First-principles data

Task: estimate the r2SCAN+rVV10 result for a surface Zn atom (bonded to 3 O, and to Cl of the adsorbate; 1.2 Å below the adsorbate-free surface's top heavy atom) beside intact adsorbed SiCl4 on bare amorphous InGaZnO4 (coverage 0.86 per nm²) (remark: one small patch, and a learned potential made the glass; at best metastable, as a reacted form is lower).
Answer: smallest bonded Zn–O distance 1.83 Å, d_max(Zn–O) 2.05 Å and surface–adsorbate Zn–Cl bond length 2.35 Å

Q: What does r2SCAN+rVV10 give for a surface Zn atom (bonded to 4 O; 1.2 Å below the adsorbate-free surface's top heavy atom; one of 3 alike) beside the adsorbed product of the step O-H* + GaEt3 → O-GaEt2* + C2H6 on hydroxylated wurtzite ZnO(0001), with 5.6 bridging OH per nm² (coverage 0.92 per nm²) (remark: the slab has an unscreened polarization field; the product may have lower forms)?
A: The smallest bonded Zn–O distance is 1.96 Å and the d_max(Zn–O) is 2.06 Å.